First-principles data

[r2SCAN] CdIn3AsSe4 [No. 20]: ion-clamped dielectric constant = 7.64
[r²SCAN+rVV10] wurtzite InN(21-30) surface: γ_surf = 1.72 J/m^2
[r²SCAN+U] Li5CuO3 [No. 156]: cell volume per atom = 8.5 Å^3/atom
[r2SCAN] MnCoP8 [No. 2]: D_calc = 4.12 g/cm³, formation energy with respect to competing phases = 84 meV atom⁻¹, energy of cohesion = 3.80 eV atom⁻¹, electronic density of states at the Fermi level N(E_F) = 0.10 per eV per atom